crystal, symmetry, functional, "calculated Eg,dir − Eg (G0W0, no excitonic effects) [eV]"
monoclinic InTeS, "P21/c, #14", G0W0@r2SCAN, 0.51
monoclinic indium germanate, -, G0W0@r2SCAN, 0.00
monoclinic AlSrSiN3, "P21, #4", G0W0@r2SCAN, 0.05
monoclinic Al4GeO8, "C2/m, #12", G0W0@r2SCAN, 0.06
monoclinic GeSeS, "P21/c, #14", G0W0@r2SCAN, 0.22
orthorhombic strontium hafnate, "Pnma, #62", G0W0@r2SCAN, 0.04
orthorhombic Li2KAs, "Pmmn, #59", G0W0@r2SCAN, 0.00
monoclinic C18H14O2N4, "C2/c, #15", G0W0@r2SCAN, 0.01
monoclinic GaMg2SbN4, "Pc, #7", G0W0@r2SCAN, 0.00
triclinic MgSiO3 (magnesium metasilicate), "P-1, #2", G0W0@r2SCAN, 0.03
K2Zr2O5, Pnna, G0W0@r2SCAN, 0.00
CaBeAsF, P4/nmm, G0W0@r2SCAN, 0.00
tetragonal Al2BeSiN4, "I-42m, #121", G0W0@r2SCAN, 0.00
monoclinic Ga2Si2O7, "P21/c, #14", G0W0@r2SCAN, 0.10
Li3TaO4, P2/c, G0W0@r2SCAN, 0.06
Li4P2O7, P-1, G0W0@r2SCAN, 0.02
orthorhombic WZr3N6, "Cmc21, #36", G0W0@r2SCAN, 0.32
wolframite indium tantalate, "P2/c, #13", G0W0@r2SCAN, 0.21
tetragonal YInAs2O8, "I-4m2, #119", G0W0@r2SCAN, 0.02
monoclinic KScP2O7 (potassium scandium diphosphate), "P21/c, #14", G0W0@r2SCAN, 0.09
orthorhombic perovskite calcium hafnate, -, G0W0@r2SCAN, 0.00
orthorhombic Ca2Ge (dicalcium germanide), "Pnma, #62", G0W0@r2SCAN, 0.00
trigonal ZrGe2O6, "P-31m, #162", G0W0@r2SCAN, 0.21
monoclinic Ni3Ca2O8, "C2/m, #12", G0W0@r2SCAN, 0.08
rhombohedral Al2Zn3S6, "R3, #146", G0W0@r2SCAN, 0.00
trigonal In2BaC2, "P-3m1, #164", G0W0@r2SCAN, 0.00
SnGeO4, P-421m, G0W0@r2SCAN, 0.00
monoclinic K2Mo3O10 (potassium trimolybdate), "C2/c, #15", G0W0@r2SCAN, 0.02
Ca2TiSnGe2O10, P-1, G0W0@r2SCAN, 0.05
orthorhombic HfTiO4 (hafnium titanate), "P21212, #18", G0W0@r2SCAN, 0.00
triclinic C12H7O3F, "P-1, #2", G0W0@r2SCAN, 0.00
cubic Y3Ga5O12 (yttrium gallium garnet), "Ia-3d, #230", G0W0@r2SCAN, 0.00